Computed values

compound  case  functional  remark  thermodynamic threshold (T = 0 K) [eV]
F⁻ + CH2CN⁺ ion-pair channel of gas-phase CH2FCN under electron impact  parent molecule: fluoroacetonitrile  PBE0-D3(BJ)//ωB97X-D3(BJ)  not checked against measurements  11.21
SnCl2⁻ + O dissociation channel of electron attachment to an isolated SnOCl2 molecule  -  PBE0-D3(BJ)//ωB97X-D3(BJ)  not checked against measurements  0.56
gas-phase dissociative electron attachment e⁻ + Mo(NtBu)Br → Mo(NtBu)⁻ + Br  -  PBE0-D3(BJ)//ωB97X-D3(BJ)  not checked against measurements  3.81
Li⁺ formation with allyl radical loss by electron impact in the gas phase (e + Li(C3H5) → Li⁺ + C3H5 + 2e)  -  PBE0-D3(BJ)//ωB97X-D3(BJ)  not checked against measurements  7.58